With r2SCAN on HSE06 geometries, we obtain for the vacancy-Nb pair (V_O–Nb_Hf) in monoclinic HfO2 (charge 0, spin 1/2, on the O site with 4 Hf at a mean 2.20 Å, about C1 symmetry, nucleus: O with 1 Nb at 2.04 Å and 2 Hf at 2.05 to 2.11 Å, 2.04 Å from the atom with the most spin) a spin-up minus spin-down electron count in the atom's Voronoi cell of 0.049 electrons.
Calculations on the Y-C pair (Y_Hf–C_O) in Hf1 O4 Zr1 (Pc, no. 7) (polar orthorhombic phase, Hf and Zr in alternate (001) planes, charge 0, spin 1/2, on the O site with 2 Hf and 2 Zr at a mean 2.19 Å, about C1 symmetry, nucleus: Hf with 6 O at 2.07 to 2.24 Å and 1 C at 2.41 Å, 2.41 Å from the atom with the most spin) with PBEsol on HSE06 geometries (remark: this charge is never the stable one) yield a spin-up minus spin-down electron count in the atom's Voronoi cell of 0.053 electrons.
With r2SCAN on HSE06 geometries, we obtain for Ru at an interstitial site (Ru_i) in 4H-SiC (4H polytype, charge +1, spin 1/2, about Cs symmetry, nucleus: Ru with 6 Si at 2.14 to 2.63 Å and 6 C at 2.19 to 2.35 Å, part of the defect and with the most spin) a spin-up minus spin-down electron count in the atom's Voronoi cell of 0.506 electrons.
With HSE06, we obtain for Cd on Ga's site next to Mg on Ga's site in zinc-blende GaP (F-43m) (charge -1, spin 1/2, about Cs symmetry, nucleus: P with 3 Ga at 2.33 to 2.35 Å and 1 Mg at 2.48 Å, 3.89 Å from the atom with the most spin) a spin-up minus spin-down electron count in the atom's Voronoi cell of 0.076 electrons, a l = 0 projected spin population in the atom's PAW sphere of 0.003 electrons and an atomic p spin population ρ_p (PAW sphere) of 0.047 electrons.
Calculations on the N-N pair (N_O–N_O) in Hf1 O4 Si1 (I4_1/amd, no. 141) (charge -1, spin 1/2, about C1 symmetry, nucleus: Hf with 7 O at 2.10 to 2.34 Å and 1 N at 2.19 Å, 4.74 Å from the atom with the most spin) with PBEsol on HSE06 geometries (remark: this charge is never the stable one) yield a spin-up minus spin-down electron count in the atom's Voronoi cell of 0.013 electrons.
With r2SCAN on HSE06 geometries, we obtain for the Mg-Al pair (Mg_C–Al_C) in diamond (C) (charge +1, spin 1, about C3v symmetry, nucleus: C with 4 C at 1.53 to 1.55 Å, 2.38 Å from the atom with the most spin, mean of 3 alike) a spin-up minus spin-down electron count in the atom's Voronoi cell of 0.033 electrons.
With PBEsol on HSE06 geometries, we obtain for the N-C pair (N_O–C_O) in monoclinic ZrO2 (P2_1/c, no. 14) (charge 0, spin 1/2, on the O site with 4 Zr at a mean 2.21 Å and the O site with 3 Zr at a mean 2.09 Å, about C1 symmetry, nucleus: Zr with 5 O at 2.05 to 2.20 Å, 1 N at 2.11 Å and 1 C at 2.17 Å, 2.11 Å from the atom with the most spin) (remark: this charge is never the stable one) a spin-up minus spin-down electron count in the atom's Voronoi cell of 0.005 electrons.
With HSE06, we obtain for Cu on La's site in hexagonal La2O3 (P-3m1) (charge +2, spin 1, about C1 symmetry, nucleus: La with 7 O at 2.29 to 2.69 Å, 2.67 Å from the atom with the most spin) (remark: a lower, rearranged state exists) a spin-up minus spin-down electron count in the atom's Voronoi cell of 0.014 electrons, a l = 0 projected spin population in the atom's PAW sphere of 0.001 electrons, an atomic p spin population ρ_p (PAW sphere) of 0.012 electrons, a d-orbital spin population in the atom's PAW sphere of -0.003 electrons and a N_f↑ − N_f↓ in the atom's PAW sphere of 0.003 electrons.
Calculations on Bi on Si's site next to Pt on Si's site in diamond cubic Si (Fd-3m) (charge 0, spin 1/2, about Cs symmetry, nucleus: Bi with 3 Si at 2.62 to 2.63 Å and 1 Pt at 2.65 Å, part of the defect, 2.65 Å from the atom with the most spin) with HSE06 (remark: the ground state is unsure) yield a spin-up minus spin-down electron count in the atom's Voronoi cell of 0.144 electrons, a l = 0 projected spin population in the atom's PAW sphere of 0.033 electrons and an atomic p spin population ρ_p (PAW sphere) of 0.070 electrons.
Calculations on F on O's site next to a vacancy of O in rutile GeO2 (P42/mnm) (charge 0, spin 1/2, about C2v symmetry, nucleus: F with 1 Ge at 1.82 Å, part of the defect, 2.18 Å from the atom with the most spin) with HSE06 yield a spin-up minus spin-down electron count in the atom's Voronoi cell of 0.031 electrons and an atomic p spin population ρ_p (PAW sphere) of 0.023 electrons.
Calculations on the S-Ga pair (S_Ge–Ga_Ge) in Ge-I (at the measured lattice, charge 0, spin 1/2, about C3v symmetry, nucleus: Ge with 4 Ge at 2.45 to 2.46 Å, 9.78 Å from the atom with the most spin, mean of 3 alike) with HSE06 (remark: the cell is far too small for this state; sensitive to the k-mesh) yield a spin-up minus spin-down electron count in the atom's Voronoi cell of 0.003 electrons, a l = 0 projected spin population in the atom's PAW sphere of 0.002 electrons and an atomic p spin population ρ_p (PAW sphere) of 0.001 electrons.
Calculations on substitutional Re on the Si site (Re_Si) in quartz (SiO2) (P3_221, no. 154) (charge +1, spin 1, about C2 symmetry, nucleus: Si with 4 O at 1.60 to 1.66 Å, 3.21 Å from the atom with the most spin, mean of 2 alike) with r2SCAN on HSE06 geometries yield a spin-up minus spin-down electron count in the atom's Voronoi cell of 0.009 electrons.